DFT (PBE) predicts that Ti₂ZrN₃ (Immm) has a lattice constant a of 3.093 Å, a lattice constant b of 4.390 Å, a lattice constant c of 9.288 Å, a density of 6.030 g/cm³, a mean distance to the nearest neighbour of 2.140 Å and a shortest distance between two atoms of 2.113 Å. MACE-MPA-0 (machine-learned potential) gives a sheet of B2PN a highest zone-centre vibration of the computed cell of 956.1 cm⁻¹. DFT (PBEsol) gives the (110) surface of NbAs (I41md) (8.5 Å film) a surface energy of 2.13 J/m². DFT (PBEsol) predicts that the (10-10) face of YF₃ (P-3m1) (10.2 Å film) has a surface energy of 0.40 J/m². HSE06@PBE predicts that a sheet of In3Se2S has a calculated band gap of 2.30 eV. DFT (PBE) gives Sn2C3Si7 (Cm) a formation energy of 0.43 eV per atom. DFT (PBE) gives the (110) surface of MnFeNi2 (P4mm) (5.2 Å film) (remark: doubtful) a largest spin moment on one atom of 3.784 μB. PET-MAD-S 1.6 (machine-learned potential) gives ordered In₀.₇₅Ga₀.₂₅Sb₀.₅P₀.₅ (Cmm2) a bulk modulus of 54 GPa. WC predicts that the (11-20) face of HfSiC₂ (R3m) (9.9 Å film) has an electron affinity of 2.75 eV. DFT (PBEsol) gives InSbSeTe₂ (Imm2) a lattice constant a of 4.261 Å, a lattice constant b of 6.055 Å, a lattice constant c of 22.04 Å, a density of 6.668 g/cm³, a mean distance to the nearest neighbour of 2.963 Å and a mean distance from In to its 6 nearest neighbours of 3.026 Å. AM05 predicts that the (100) face of TiHfN (Pmn2₁) (6.2 Å film) has a density of states within about 0.2 eV of the Fermi level of 0.923 states/eV per atom. WC predicts that the (010) face of InCa₂ (Pnma) (10.6 Å film) (remark: doubtful) has a density of states within about 0.2 eV of the Fermi level of 0.859 states/eV per atom. PBE+D3(BJ) gives ordered MoS₁.₅Se₀.₅ (Cm) a lattice constant a of 25.14 Å, a lattice constant b of 3.180 Å, a lattice constant c of 5.503 Å and a β of the conventional cell of 102.6 °. DFT (PBEsol) predicts that a (100)-oriented film of WO₂ (about 10 Å thick, with S for the outermost O) has a density of states within about 0.2 eV of the Fermi level of 0.371 states/eV per atom. r2SCANh gives a lead atom occupying a lithium lattice site (Pb_Li) (site 2 of 2) in ZrLi₂TeO₆ (R3) (25% Pb) a largest spin moment on one atom of 0.180 μB. DFT-LDA gives ordered SrHf₀.₅Ti₀.₅O₃ (I4/m) (remark: doubtful) a hole mass (harmonic mean over directions) of 1.986 m_e. DFT (PBE) gives the (001) face of AlNb₄Te₈ (F-43m) (11.2 Å film) a density of states within about 0.2 eV of the Fermi level of 0.482 states/eV per atom. DFT-LDA gives Ga₃P₂As (Imm2) a formation energy of -0.37 eV per atom. DFT (r2SCAN) gives Sn substituting for Al in Cs2AgAlCl6 (Fm-3m) (1 in 4) a net spin moment of the cell of 0.998 μB and a largest spin moment on one atom of 0.208 μB. DFT-LDA predicts that SnZnCdO₄ (Pmma) has a formation energy of -1.73 eV per atom. DFT-LDA gives a neutral lithium interstitial defect (Liᵢ) in NbS₂Cl₂ (C2/m) (30-atom cell, from the pure elements) (remark: doubtful: it includes the strain energy of another functional's geometry) a formation energy of -1.13 eV. DFT (PBE) predicts that ordered Si₀.₃₇₅Ge₀.₆₂₅ (P-43m) has a density of 4.122 g/cm³, a mean distance to the nearest neighbour of 2.441 Å, a lattice constant a of 5.649 Å, a mean distance from Ge to its 4 nearest neighbours of 2.452 Å and a mean distance from Si to its 4 nearest neighbours of 2.436 Å. DFT (PBEsol) gives the (0001) surface of C40 VSi2 (P6422) (10.5 Å film) a magnetic moment of 0.19 μB per atom. Experiment gives TlI (Cmcm) an electron affinity of 3 eV. DFT (PBE) predicts that a 2D form of orthorhombic TlI (4 layers) has an electron affinity of 2.77 eV.